Computed values

Task: estimate the DFT-HSE06 result for CuGePS (space group #29).
Answer: calculated E_g (direct) 1.56 eV and calculated E_gap with SO coupling 1.27 eV

Q: What does RPBE give for Mn₂Ir(131) (space group #63)?
A: The DFT (RPBE) adsorption energy for H* is -0.56 eV, the RPBE adsorption energy of OH is -0.72 eV and the DFT-RPBE adsorption energy of atomic hydrogen minus that of OH is 0.16 eV.

Task: estimate the DFT-r2SCAN result for CsCl-type LiAg (space group #221).
Answer: shear modulus G 13.1 GPa and Young's modulus E 36 GPa

Q: What does r2SCANh give for Ag₁₆Zn₈ZrSi₇O₃₂ (space group #1)?
A: The calculated bandgap energy is 1.9 eV.